Simulation summary

TiSi2 (Cmcm), C49 structure, axes a < c < b, in tension along [100], other stresses relaxed
functional: RPBE
remark: past the first instability in r2SCAN
true stress at 15% tensile strain: 20.0 GPa
true stress at 17.5% tensile strain: 20.5 GPa
true stress at 20% tensile strain: 20.2 GPa
true stress at 22.5% tensile strain: 19.5 GPa

ZrN (Fm-3m), under a constant hydrostatic tension of 2 GPa, in tension along [100], other stresses relaxed, stress and strain counted from the hydrostatic state
functional: DFT (PBEsol)
remark: past the first instability in r2SCAN
true stress at 10% tensile strain: 29.4 GPa
true stress at 12.5% tensile strain: 30.0 GPa
true stress at 15% tensile strain: 29.1 GPa

Mo (Im-3m), ordered alloy with Ca on 1 of 16 Mo sites, neutral Mo15Ca cell of symmetry Pm-3m, in tension along [100], other stresses relaxed
functional: DFT (r2SCAN)
true stress at 1% tensile strain: 3.38 GPa
true stress at 2.5% tensile strain: 8.06 GPa
true stress at 5% tensile strain: 14.8 GPa
true stress at 7.5% tensile strain: 20.1 GPa
true stress at 10% tensile strain: 23.9 GPa
true stress at 12.5% tensile strain: 25.7 GPa

elemental silicon (P6₃/mmc), hexagonal-diamond structure, in tension along [2-1-10], other stresses relaxed
functional: DFT (PBEsol)
true stress at 1% tensile strain: 1.62 GPa
true stress at 2.5% tensile strain: 3.92 GPa
true stress at 5% tensile strain: 7.32 GPa
true stress at 7.5% tensile strain: 10.1 GPa
true stress at 10% tensile strain: 12.5 GPa
true stress at 12.5% tensile strain: 14.7 GPa

NbN (Fm-3m), under a constant hydrostatic pressure of 8 GPa, in tension along [100], other stresses relaxed, stress and strain counted from the hydrostatic state
functional: RPBE
remark: in r2SCAN the structure is unstable, or nearly so, even before it's strained
true stress at 15% tensile strain: 30.7 GPa
true stress at 17.5% tensile strain: 30.2 GPa

hafnium disilicide (Cmcm), C49 structure, axes c < a < b, in tension along [001], other stresses relaxed
functional: DFT (r2SCAN)
remark: past the first instability in r2SCAN
true stress at 26.2% tensile strain: 28.1 GPa

Cu (Fm-3m), ordered alloy with Ge on 1 of 16 Cu sites, neutral Cu15Ge cell of symmetry Im-3m, in tension along [110], other stresses relaxed
functional: DFT (r2SCAN)
true stress at 1% tensile strain: 1.35 GPa
true stress at 2.5% tensile strain: 2.93 GPa
true stress at 5% tensile strain: 4.47 GPa
true stress at 6.2% tensile strain: 4.83 GPa
true stress at 7.5% tensile strain: 4.87 GPa
true stress at 8.1% tensile strain: 4.78 GPa

zirconium(IV) carbide (Fm3̄m), in tension along [111], other stresses relaxed
functional: RPBE
remark: past the first instability in r2SCAN
true stress at 32.5% tensile strain: 71.2 GPa
true stress at 35% tensile strain: 71.7 GPa
true stress at 37.5% tensile strain: 71.3 GPa
true stress at 40% tensile strain: 69.5 GPa

aluminum monophosphide (F4̄3m), in tension along [100], other stresses relaxed
functional: DFT (PBEsol)
true stress at 1% tensile strain: 0.85 GPa
true stress at 2.5% tensile strain: 2.20 GPa
true stress at 5% tensile strain: 4.64 GPa
true stress at 7.5% tensile strain: 7.27 GPa
true stress at 10% tensile strain: 10.0 GPa
true stress at 12.5% tensile strain: 12.9 GPa

W (Im-3m), ordered alloy with Ru on 1 of 16 W sites, neutral W15Ru cell of symmetry Pm-3m, in tension along [100], other stresses relaxed
functional: DFT (r2SCAN)
true stress at 13.4% tensile strain: 28.5 GPa
true stress at 15% tensile strain: 28.1 GPa
true stress at 17.5% tensile strain: 25.4 GPa

ZnO (P63mc), wurtzite structure, under a constant hydrostatic pressure of 8 GPa, in tension along [0001], other stresses relaxed, stress and strain counted from the hydrostatic state
functional: DFT (PBEsol)
true stress at 1% tensile strain: 1.30 GPa
true stress at 2.5% tensile strain: 3.52 GPa
true stress at 5% tensile strain: 7.73 GPa
true stress at 7.5% tensile strain: 12.5 GPa
true stress at 10% tensile strain: 17.7 GPa
true stress at 12.5% tensile strain: 23.4 GPa

silicon(IV) oxide (P4₁2₁2), α-cristobalite structure, in tension along [001], other stresses relaxed
functional: RPBE
remark: past the first instability in r2SCAN
true stress at 5% tensile strain: 2.55 GPa
true stress at 7.5% tensile strain: 3.88 GPa
true stress at 10% tensile strain: 5.38 GPa
true stress at 12.5% tensile strain: 7.50 GPa
true stress at 13.8% tensile strain: 8.98 GPa
true stress at 15% tensile strain: 10.3 GPa

InP (F-43m), ordered alloy with B on 1 of 8 In sites, neutral In7BP8 cell of symmetry F-43m, in tension along [111], other stresses relaxed
functional: RPBE
true stress at 4.4% tensile strain: 3.93 GPa

ruthenium monosilicide (Pm3̄m), under a constant hydrostatic tension of 2 GPa, in tension along [111], other stresses relaxed, stress and strain counted from the hydrostatic state
functional: RPBE
remark: past the first instability in r2SCAN
true stress at 37.5% tensile strain: 17.5 GPa
true stress at 40% tensile strain: 17.4 GPa
true stress at 42.5% tensile strain: 17.3 GPa
true stress at 45% tensile strain: 16.9 GPa

Ti2AlC (P63/mmc), MAX-phase structure, in tension along [10-10], other stresses relaxed
functional: DFT (PBEsol)
remark: past the first instability in r2SCAN
true stress at 15% tensile strain: 28.8 GPa
true stress at 17.5% tensile strain: 30.1 GPa
true stress at 20% tensile strain: 30.6 GPa
true stress at 22.5% tensile strain: 30.3 GPa
true stress at 25% tensile strain: 28.9 GPa

platinum monosilicide (Pnma), MnP-type structure, axes b < a < c, in tension along [100], other stresses relaxed
functional: DFT (r2SCAN)
remark: in r2SCAN the structure is unstable, or nearly so, even before it's strained
true stress at 1% tensile strain: 1.92 GPa
true stress at 2.5% tensile strain: 4.41 GPa
true stress at 5% tensile strain: 6.96 GPa
true stress at 7.5% tensile strain: 8.65 GPa
true stress at 10% tensile strain: 9.77 GPa
true stress at 11.5% tensile strain: 9.81 GPa

AlAs (F-43m), in uniaxial strain normal to (110), lateral lattice held
functional: DFT (PBEsol)
true stress at 18% tensile strain: 14.6 GPa
true stress at 21% tensile strain: 15.4 GPa
true stress at 24% tensile strain: 15.9 GPa
true stress at 27% tensile strain: 16.0 GPa
true stress at 30% tensile strain: 15.9 GPa
true stress at 33% tensile strain: 15.6 GPa

indium monoarsenide (F4̄3m), under a constant hydrostatic tension of 2 GPa, in tension along [111], other stresses relaxed, stress and strain counted from the hydrostatic state
functional: RPBE
true stress at 12.5% tensile strain: 5.05 GPa
true stress at 13.8% tensile strain: 4.90 GPa
true stress at 15% tensile strain: 4.61 GPa

boron nitride (P6₃/mmc), layered hexagonal structure, in tension along [2-1-10], other stresses relaxed
functional: optB88-vdW
remark: past the first instability in r2SCAN+rVV10
true stress at 40% tensile strain: 106.5 GPa
true stress at 42.5% tensile strain: 105.2 GPa

titanium(III) nitride (Fm3̄m), in tension along [221], other stresses relaxed
functional: RPBE
remark: past the first instability in r2SCAN
true stress at 12.5% tensile strain: 39.8 GPa

ZrO2 (P42/nmc), tetragonal structure, in tension along [110], other stresses relaxed
functional: DFT (PBEsol)
true stress at 1% tensile strain: 4.19 GPa
true stress at 2.5% tensile strain: 10.3 GPa

gallium(III) antimonide (F4̄3m), in tension along [100], other stresses relaxed
functional: DFT (PBEsol)
true stress at 30% tensile strain: 10.8 GPa